Calculated properties

Task: estimate the derived from our DFT code (r2SCAN) and from the RPA on formation and cohesion (on r2SCAN's orbitals) result for copper(I) hexafluoroarsenate (R-3).
Answer: random-phase approximation energy of formation relative to the DFT value 0.07 eV/atom

Q: What does derived from our DFT code (r2SCAN) and from the RPA on formation and cohesion (on r2SCAN's orbitals) give for SrCuF6 (P-1)?
A: The random-phase approximation energy of formation relative to the DFT value is 0.22 eV/atom.

Q: What does derived from VASP (r2SCAN) and from the RPA on formation and cohesion (on r2SCAN's orbitals) give for Sc2CrN3 (P-3m1)?
A: The random-phase approximation energy of formation relative to the DFT value is 0.14 eV/atom.

Q: What does derived from ABINIT (r2SCAN) and from the RPA on formation and cohesion (on r2SCAN's orbitals) give for La2SbSe (R-3m)?
A: The random-phase approximation energy of formation relative to the DFT value is 0.14 eV/atom.